ωB97M-V//ωB97X-D3(BJ) gives the reactant complex of the gas-phase reaction MoH2Cp2 + C6H5OH → MoH2(OC6H5)Cp + CpH (singlet; second reactant: a molecular model of a phenolic hydroxyl; surface modeled: an oxidised carbon mask, or a resist) (remark: not checked against measurements) a ΔH_298 with respect to the isolated reactants of -37.3 kJ mol⁻¹.

DFT-HSE06 gives Si on Ga's site next to a vacancy of Ga in zinc-blende GaAs (F-43m) (charge 0, spin 1, about C1 symmetry, nucleus: As with 3 Ga at 2.44 to 2.46 Å, 3.91 Å from the atom with the most spin) (remark: the ground state is unsure) a CQ(⁷⁵As) of 95.2 MHz, an electric field gradient asymmetry parameter of 0.09, a Voronoi spin population of the atom of 0.510 electrons, a PAW-sphere s spin population of the atom of 0.020 electrons and an integrated p spin density inside the atomic PAW sphere of 0.254 electrons.

r2SCAN+rVV10//rev-vdW-DF2 gives the reaction NH3* → NH2* + H* on Al/Co-terminated CoAl(110) precovered with 3.3 I per nm² (0.91 nm² cell) (remark: not checked against measurements; the slab's lower magnetic state isn't used) a reaction energy for separately adsorbed reactants and products of -0.66 eV.

RPBE gives C substituted for Si at the coincidence interface of tetragonal MoSi₂(110) and the TiN(001) surface (one solute atom per 1.06 nm², matched at 6:12 surface cells, rotated by 1.7°, TiN strained by 2.7% and -3.8%) (remark: the same calculation in r2SCAN missed its lab check; an idealized interface, with no sites tried inside the TiN) a Rice-Wang strengthening energy per solute atom (positive = strengthening, negative = embrittling), solute remaining on the MoSi₂ surface of 0.49 eV.

DFT-r2SCAN predicts that chromium on the silicon sublattice at the Si core of a basal 30° Shockley partial in hexagonal SiC (silicon carbide) (P6₃mc) (4H polytype, Burgers vector 1/3⟨1-100⟩, line along ⟨11-20⟩, glide plane (0001), core structure: glide set, with its core atoms paired along the line, one defect per 12.3 Å of line) has a shortest interatomic distance from Cr in the bulk crystal (charge state 0) of 1.95 Å, a q_Löwdin(Cr), bulk, defect charge 0 of 1.12 e, a local magnetic moment of Cr in the bulk host, charge state 0 (Hirshfeld partitioning) of 1.94 μ_B and a bulk defect relaxation volume (q = 0) of 3.0 Å³.

LAK ΔSCF on r2SCAN geometries gives an N atom (bonded to 4 Ti at 2.08 to 2.17 Å and 1 Al at 2.09 Å; bonded to the added Al; in the electrode's outer plane) at Al on Ti's site (0.3 Å outside the electrode's outer plane) in a stack of amorphous Ta2O5 between TiN(001) electrodes with 5.2 more O per nm² (remark: atoms' shifts narrowly missed their lab check; one small model of the interface) a change in the same atom's N 1s binding energy on introducing the defect of -0.16 eV.

DFT-PBEsol predicts that [12̄10]-tilt (101̄6) symmetric grain boundary in hexagonal close-packed hafnium (remark: not checked against measurements) has a work of separation, W_sep of 3.22 J/m^2.

PW6B95-D3(BJ)//ωB97X-D3(BJ) gives the vapor-phase conversion of Ni(CH₃)Cl and Al(CH₃)₃ into Ni(CH₃)₂ and Al(CH₃)₂Cl by exchange of ligands (remark: not checked against measurements) a ΔHTS (T = 298 K, triplet, step 2/2, rel. to separated reactants) of -35.7 kJ mol⁻¹.

r2SCAN+rVV10 predicts that a C atom (bonded to 3 H and N; C-N 1.50 Å) of intact adsorbed Sn(NMe2)4 on pristine (0001) facet of β-phase Si₃N₄ (coverage 0.67 per nm²) (remark: the surface is metastable, as it has a lower form) has a shortest C-H bond distance of 1.08 Å, a longest C-H bond distance of 1.09 Å and a z coordinate relative to the highest non-hydrogen atom of the slab without adsorbate of 1.7 Å.

ωB97M-V//ωB97X-D3(BJ) predicts that the gas-phase ligand exchange In(CH3)3 + SiCl(CH3)3 → In(CH3)2Cl + Si(CH3)4 (remark: not checked against measurements) has an enthalpy of the singlet transition state relative to the separated reactants at 298 K of 120.3 kJ mol⁻¹.

LAK on r2SCAN geometries predicts that an O atom (bonded to 3 Ga; 2.46 Å from the defect) at interstitial H (charge +1; as a hydroxyl; nearest metals Ga at 2.4 Å, Ga at 2.5 Å, Ga at 2.6 Å, Ga at 3.0 Å and Ga at 3.4 Å) in non-crystalline In-Ga oxide of metal composition In:Ga = 1:5 (remark: such values missed their lab check; a learned potential made the glass) has a nuclear quadrupole coupling constant C_Q of ¹⁷O of 6.72 MHz.

ωB97X-D3(BJ) gives gaseous SiCpF2⁻ (singlet, anion of: (cyclopentadienyl)difluorosilicon) a shortest Si–C bond length (central atom to ligand) of 2.132 Å, a maximum Si–C distance (central atom to ligand) of 3.396 Å, a Si(center)–F(ligand) distance of 1.680 Å, an angle between the Si–Cp centroid vector and the Si–F bond of 111 deg and a F–Si–F interatomic angle of 96 deg.

DFT-HSE06 predicts that interstitial Mn in AlSb (F-43m) (with the pure elements as reservoirs) (remark: a lower state may be missing; a hybrid suits this metal reservoir poorly; not checked against measurements) has a formation energy with the Fermi level at midgap of 1.29 eV, an energetically most favorable charge state, Fermi level halfway between VBM and CBM of 1 e, an E_f(q = +2, EF = E_VBM) of -0.41 eV and an E_f(q = +1, EF = E_VBM) of 0.41 eV.

LAK ΔSCF on r2SCAN geometries predicts that an O atom (neighbours Zn at 1.88 Å (which has 4 O), Ga at 1.89 Å (5 O), Ga at 1.96 Å (5 O); 2.8 Å from the defect) at interstitial H (charge -1; as H on metal; nearest metals Zn at 1.6 Å, In at 1.9 Å, Zn at 2.5 Å, Ga at 3.5 Å and Ga at 3.5 Å) in non-crystalline InGaZnO₄ (remark: not checked against measurements; a learned potential made the glass; usually not the lowest form at this charge; without the cell's charged background, about 0.2 eV higher per unit of positive charge) has an O 1s chemical shift in binding energy, referenced to the average of all O sites in the defect-free film of -0.38 eV.

rev-vdW-DF2 gives CHC(C)N adsorbed on CoSi₂(110) exposing both Co and Si atoms a minimum adsorbate–surface C–Si distance of 1.83 Å, a minimum adsorbate–surface C–Co distance of 2.05 Å, a minimum adsorbate–surface N–Si distance of 1.77 Å, a minimum adsorbate–surface N–Co distance of 1.92 Å, a length of the longest C-C bond within the adsorbed species of 1.48 Å and a C-H bond length of the adsorbed species of 1.10 Å.

r2SCAN+rVV10//rev-vdW-DF2 predicts that solid FePb2(hfac)6 (molecular crystal, space group P-1, 1 formula unit per primitive cell, an ordered model of a disordered crystal) (remark: the same calculation in rev-vdW-DF2 missed its lab check on differences between like compounds) has a sublimation energy at 0 K without ZPE of 254.2 kJ mol⁻¹ and a ΔH_sub(298 K) of 248.8 kJ mol⁻¹.

r2SCAN+rVV10 gives a dangling bond on twofold Al-coordinated O with H added near the interface between amorphous Al₂O₃ and a WSe₂ monolayer (1.3 Å into the amorphous Al2O3 from interface 1) (remark: one site in one model; a lower structure may be missing; not checked against measurements) a binding energy (positive if bound) relative to interstitial H 4.8 Å into the amorphous Al2O3 (Fermi level at the VBM of monolayer WSe2) of 1.06 eV, a binding energy (positive if bound) relative to interstitial H 4.8 Å into the amorphous Al2O3 (Fermi level at mid-gap of monolayer WSe2) of 1.06 eV and a binding energy (positive if bound) relative to interstitial H 4.8 Å into the amorphous Al2O3 (Fermi level at the CBM of monolayer WSe2) of 0.82 eV.

G0W0@ωB97X-D3(BJ)//ωB97X-D3(BJ) gives gaseous Zr(SiCl3)Cl3 (name: trichloro(trichlorosilyl)zirconium) (remark: not checked against measurements) a binding energy of occupied level 7, counted from the highest, with levels of like energy grouped of 13.7 eV, a binding energy of occupied level 8, counted from the highest, with levels of like energy grouped of 13.7 eV, a binding energy of occupied level 9, counted from the highest, with levels of like energy grouped of 14.1 eV, a binding energy of occupied level 10, counted from the highest, with levels of like energy grouped of 14.6 eV, a binding energy of occupied level 11, counted from the highest, with levels of like energy grouped of 17.5 eV and a binding energy of occupied level 12, counted from the highest, with levels of like energy grouped of 25.1 eV.

PBEsol ΔSCF on r2SCAN+rVV10 geometries predicts that a C atom (in CH3; bonded to 3 H, and to 3 Cu of the surface; one of 2 alike) of the adsorbed product of the step AlMe* → Al* + Me* (earlier: AlMe3 monomer dissociates at its bond to Me, then the fragment gives Me to the face) on clean Cu(111) surface (coverage 1.14 per nm²) (remark: its lab check passed, but had no case like this; the product may have lower forms) has a C 1s core-level binding energy relative to EF (calibrated against one experimental peak) of 283.77 eV.

r2SCAN ΔSCF on r2SCAN+rVV10 geometries predicts that a B atom (in B2H6; bonded to 3 H, and to O of the surface) of reacted B2H6 (rearranged) on pristine hexagonal La₂O₃(0001) (coverage 0.83 per nm²) (remark: not checked against measurements; other products may be lower) has a B 1s BE shift due to initial-state effects (ref. B bound to 4 H and B in B₂H₆ vapour) of -0.41 eV.

ωB97M-V/SMD//B3LYP-D4 with 12 explicit outer waters gives the aqueous equilibrium [Fe(C2H4NO2)2(H2O)2]⁺ + C2H4NO2⁻ ⇌ [Fe(C2H4NO2)3] + 2 H2O (ligand, in any protonation state: glycinate) (remark: this method missed its lab check; the method's mean absolute error on like measurements is 2.5 log units) a log10 K_assoc at T = 25 °C of 5.6 and a standard free energy of reaction (ΔG°_r, 25 °C) of -32.2 kJ mol⁻¹.

optB88-vdW//rev-vdW-DF2 predicts that the reaction Ru(cymene)(chd)* + O* → Ru(cyclo[CH2CHCHCHCHCH])(cymene)* + OH* on Ru(0001) precovered with 7.5 O per nm² (1.59 nm² cell, chd: 1,3-cyclohexadiene, cymene: p-cymene) (remark: the same calculation in rev-vdW-DF2 missed its lab check on clean surfaces' barriers; it binds differently on the clean surface; the clean surface's cell may differ in width) has a ΔΔE_TS (covered − clean, each vs. gas phase) of -0.14 eV.

DFT-PBEsol predicts that the band of the O-H stretch of weakly hydrogen-bonded OH bonded to Si (the lower in wavenumber of 2 such; one mode per cell) at the reacting site before the step O-H* + HfCp(NMe2)3 → O-Hf(NMe2)3* + CpH on α-cristobalite SiO2(101) with 4.9 single silanols per nm² (1.6 nm² cell) (remark: such values missed their lab check in r2SCAN+rVV10) has a harmonic frequency of 3493 cm-1.

r2SCAN ΔSCF on r2SCAN+rVV10 geometries gives an I atom (bonded to Si of the surface) of reacted TiI4 (split into ClI3Ti (with Cl from the slab, with no bond to the surface) and I (on Si)) on chlorine-passivated Si(100)-2×1 surface with a single Cl on every dimer atom (coverage 0.85 per nm²) (remark: its lab check passed, but had no case like this; other products may be lower) an I 3d5/2 core ionization energy (relative to the vacuum level of the surface with no adsorbate, calibrated using one experimental peak) of 625.00 eV.

r2SCAN+rVV10//rev-vdW-DF2 gives AlH3(N(CH3)3) adsorbed on Al-terminated Al3Ta(110) precovered with 7.2 Cl per nm² (1.4 nm² cell) (remark: the same calculation in rev-vdW-DF2 missed its lab check on clean surfaces; the surface itself rearranges; an adsorbed state may be short-lived; the layer has a lower arrangement that the search missed; may include a further rebuilding of the surface) an adsorption energy E_ads (negative = bound) of -1.90 eV.

ωB97M-V//ωB97X-D3(BJ) predicts that gaseous MgCp2(OH2) (name: aquabis(cyclopentadienyl)magnesium) has a ΔE_relax (cation, neutral geometry → cation geometry) of -0.37 eV.

binary-encounter-Bethe (BEB) theory on Hartree-Fock orbitals with an ωB97M-V threshold gives gaseous SnCl2(OtBu) (name: (tert-butoxo)dichlorotin) (remark: this method missed its lab check) a peak electron-impact total ionization cross section (TICS) of 20.8 Å².

DFT-r2SCAN gives an In atom (bonded to 6 O at 2.10 to 2.30 Å) in non-crystalline In₂O₃ (defect-free, quenched sample 5) (remark: such values missed their lab check, which had only other elements; a learned potential made the glass) a ¹¹⁵In C_Q of 243 MHz and a quadrupolar asymmetry parameter ηQ of 0.37.

HSE06 on r2SCAN geometries predicts that an O atom (bonded to 4 In at 2.14 to 2.43 Å) in a-In–Ga–Zn–O with cation ratio In:Ga:Zn = 10:1:1 (defect-free, quenched sample 5) (remark: such values missed their lab check; a learned potential made the glass) has a nuclear quadrupole coupling constant C_Q of ¹⁷O of -2.22 MHz.

binary-encounter-Bethe (BEB) theory on G0W0 levels//ωB97X-D3(BJ) gives gaseous C(OH) (name: hydroxocarbon) (remark: this method missed its lab check) a peak electron-impact total ionization cross section (TICS) of 3.87 Å².

r2SCAN+rVV10 on rescaled r2SCAN geometries predicts that a sulfur interstitial defect (Sᵢ) in orthorhombic Mo₂C (dimolybdenum carbide) (Pbcn) (S takes a site of C and pushes that atom out, under 1 bar each of H2S and H2, if no compound forms) (remark: not checked against measurements; the lowest interstitial has a host atom off its site, which may take a high barrier to reach; in the undisturbed crystal it would dissolve less, bind to vacancies more strongly and perhaps move faster) has a log10 of the sulfur solubility (atoms per host atom) at 100 °C of -43.5, a log10 of the sulfur solubility (atoms per host atom) at 400 °C of -25.3 and a log10 of the sulfur solubility (atoms per host atom) at 800 °C of -16.8.

CCSD(T)//ωB97X-D3(BJ) predicts that the gas-phase dissociative electron attachment e⁻ + TiF3(NMe2) → TiF3⁻ + NMe2 (remark: not checked against measurements; some of this molecule's thresholds have a large triples correction; spin-contaminated) has a 0 K thermochemical limit for the reaction of 2.40 eV.